First-principles data

PBEsol ΔSCF on r²SCAN+rVV10 geometries predicts that a surface Zn atom (bonded to 3 O, and to F of the adsorbate; 1.4 Å below the adsorbate-free surface's top heavy atom; one of 2 alike) beside reacted NF3 (split into NO (with O from the slab, on O) and 3 × F (on Zn)) on hydroxylated w-ZnO(0001) with a bridging OH coverage of 5.6 nm⁻² (coverage 0.92 per nm²) (remark: its lab check passed, but had no case like this; the slab has an unscreened polarization field; the slab's own field lowers the top's lines by roughly 0.2 eV against the substrate's; its calibration, in a metal, may not carry over; other products may be lower) has a Zn 2p3/2 binding energy (referenced to the vacuum level of the adsorbate-free surface, calibrated to one measured line) of 1024.39 eV. r²SCAN ΔSCF on r²SCAN+rVV10 geometries predicts that a Zn atom (in C2H5Zn; bonded to C, and to C of the surface) of the adsorbed product of the step C-H* + ZnEt2 → C-ZnEt* + C2H6 on diamond(111), with one H on each top C atom (coverage 1.14 per nm²) (remark: its lab check passed, but had no case like this; its calibration, in a metal, may not carry over; the product may have lower forms) has a Zn 2p3/2 binding energy (referenced to the vacuum level of the adsorbate-free surface, calibrated to one measured line) of 1026.36 eV. PBEsol ΔSCF on r²SCAN+rVV10 geometries predicts that a Zn atom (bonded to 2 C, and to Ru of the surface) of intact adsorbed ZnEt2 on Ru(0001) with a quarter monolayer of atomic oxygen adsorbed at hcp hollows in a (2×2) arrangement (coverage 0.57 per nm²) (remark: its lab check passed, but had no case like this; its calibration, in a metal, may not carry over; at best metastable, as a reacted form is lower) has a Zn 2p3/2 binding energy (referenced to the Fermi level, calibrated to one measured line) of 1021.26 eV.